First-principles data

Within PBEsol, fully quasi-harmonic, Ti2WAl (Fm-3m, no. 225) is found to have a mean linear thermal expansion coefficient at room temperature (full QHA, PBEsol) of 7.2 10⁻⁶/K.
Within the Bethe-Salpeter equation (on r²SCAN's bands, from G0W0's gap), Li2TiGeO5 (P1, no. 1) (gap: G0W0) is found to have a calculated optical gap (first bright exciton, based on the G₀W₀ band gap) of 5.48 eV.